DFT results

PbZrLi4O6 [C2] by HSE06 hybrid DFT (remark: doubtful: it includes the strain energy of another functional's geometry) → E_mix (ref. Li2ZrO3 and Li2PbO3, both C2/c) 16.09 meV/atom
ZnCuS2 [P3m1], copper-site gold (Au_Cu), +2% biaxial strain in the (0001) plane, 1/9 doping by GGA-PBEsol → substitution energy E_sub 0.7 eV
TaVC2 [R-3m], (11-20)-oriented surface, 4.6 Å thick film by GGA-PBE → average nearest-neighbor distance 2.085 Å, height difference between the highest and lowest nuclei in the film 3.128 Å, shortest nearest-neighbor distance 1.994 Å
AlB2N3 [I-4m2] by WC → computed smallest direct gap 3.513 eV